When the GaN/amorphous AlInO3 interface is calculated with r2SCAN meta-GGA (remark: a learned potential made the glass), the density of the dielectric is 4.92 g/cm^3 and the high-frequency dielectric constant of the insulator is 3.43.
When orthorhombic AlGaN2(010) [wurtzite (10-10)] with an orthorhombic Ag3Sn(100) overlayer is calculated with r²SCAN+rVV10, the minimum atom–atom distance between film and substrate is 2.18 Å and the interfacial dipole energy is -0.0855 eV.
We ran r²SCAN+rVV10 on tetragonal ZnGeAs2(100) with a NaCl-type HoAs(100) overlayer and found that its minimum atom–atom distance between film and substrate is 2.70 Å and its interfacial dipole energy is -0.581 eV.
We ran HSE06 with spin–orbit coupling on GaAs0.75Sb0.25/GaAs0.5625Sb0.4375, (001) orientation, at the in-plane lattice constant of InP and found that its band offset CBM(GaAs0.5625Sb0.4375) − CBM(GaAs0.75Sb0.25) is 0.143 eV, its band offset VBM(GaAs0.75Sb0.25) − VBM(GaAs0.5625Sb0.4375) is -0.0526 eV, its calculated bandgap of GaAs0.75Sb0.25 is 0.600 eV and its calculated bandgap of GaAs0.5625Sb0.4375 is 0.690 eV.
When cubic Ge(110) with a tetragonal BaTiO3(110) overlayer, coincidence cell 3 is calculated with r²SCAN+rVV10, the separation work is 1.09 J/m², the minimum atom–atom distance between film and substrate is 1.86 Å and the interfacial dipole energy is -1.25 eV.
We ran r²SCAN+rVV10 on hexagonal InN(11-20) with a cubic RuAl(100) overlayer and found that its minimum atom–atom distance between film and substrate is 1.92 Å and its interfacial dipole energy is 0.231 eV.
When the HfSSe/HfS2 vdW heterojunction is calculated with r²SCAN+rVV10 with HSE06 band edges, the band offset CBM(HfSSe) − CBM(HfS2) is 0.0780 eV.
When tetragonal BaTiO3(110) with a ferroelectric orthorhombic HfO2(110) overlayer is calculated with r²SCAN+rVV10, the separation work is 2.04 J/m², the minimum atom–atom distance between film and substrate is 1.94 Å and the interfacial dipole energy is 0.778 eV.